Simulation summary

| formula | case | method | remark | quadrupole coupling C_Q of ¹⁷O [MHz] | field-gradient asymmetry η |
|---|---|---|---|---|---|
| amorphous In-Ga-Zn-O (In:Ga:Zn = 4:1:1) | O atom (of a hydroxyl; neighbours Ga at 1.98 Å (which has 4 O), Zn at 2.05 Å (4 O), In at 2.23 Å (6 O); H at 1.023 Å; 1.02 Å from the defect) at interstitial H (charge +1; as a hydroxyl; nearest metals Zn at 2.4 Å, Ga at 2.5 Å, In at 2.6 Å, In at 2.8 Å and In at 2.9 Å) | r2SCAN | such values missed their lab check; a learned potential made the glass | -3.02 | 0.42 |